Computed values

According to EAM (force field), Fe5Pt2 (space group C2/m) has a Hill shear modulus of 89.53 GPa, a Hill Young's modulus EH of 238.7 GPa, a VRH Poisson's ratio of 0.333, a polycrystalline longitudinal sound velocity of 5.122 km/s, a transverse elastic wave velocity in the polycrystal of 2.563 km/s and a Debye temperature from elastic constants of 377.6 K.
At the DFT (r2SCAN) level, Ruddlesden–Popper K3Cd2F7 (space group I4/mmm) shows a formation enthalpy of -2.73 eV/atom.